Computed values

## ordered Ge0.5Si0.5O2 [Cmmm]
vdW-DF-cx results
theoretical widest gap near the Fermi level: 2.747 eV
theoretical gap between filled and empty levels: 2.747 eV

## ordered ZnCl1.5Br0.5 [P3m1]
PBE+D3(BJ) results
volume: 22 Å³ per atom

## InAlAsSb [R3m], Ge substituting for As, 1 in 7
PET-OMat-S (machine-learned potential) results
substitution energy: 0.7 eV

## GaP [R-3m], (0001) facet, 12.6 Å film
r²SCAN+D3(BJ) results
work function: 4.6 eV
measured: GaP (F-43m): work function = 4.8 eV

## Si5C3Ge2 [C2], (100) surface, 7.6 Å film
DFT-LDA results
remark: doubtful: it includes the strain energy of another functional's geometry
surface energy: 1.9 J/m²

## La2PN [P4/mmm]
DFT (PBE) results
density: 5.695 g/cm³
mean distance to the nearest neighbour: 2.862 Å
mean distance from N to its 6 nearest neighbours: 2.866 Å
mean distance from P to its 6 nearest neighbours: 2.866 Å

## Ta2WS6 [Cm]
PBE+D3(BJ) results
density of states within about 0.2 eV of the Fermi level: 0.531 states/eV per atom

## CuPt-ordered InAs0.5Sb0.5 [R3m], (11-20) facet, 8.8 Å film
PBE+D3(BJ) results
remark: doubtful: it includes the strain energy of another functional's geometry
surface energy: 0.5 J/m²

## WMo3C4 [Pmm2], neutral Mo vacancy (site 2 of 2), 32-atom cell
LAK results
density of states within about 0.4 eV of the Fermi level: 0.277 states/eV per atom

## fcc Ag, substitutional Pt atom, 1 in 27
DFT (PBE) results
substitution energy: -0.2 eV

## Sc2GaAlN4 [I-4], neutral Ga vacancy, 32-atom cell
DFT (PBEsol) results
remark: doubtful: the moment doesn't fit the electron count, so bands are partly filled on this k-mesh
net spin moment of the cell: 0.873 μB
largest spin moment on one atom: 0.136 μB

## Ta2O5 [Pmmn], (010) facet, 19.5 Å film
AM05 results
ionization potential: 5.4 eV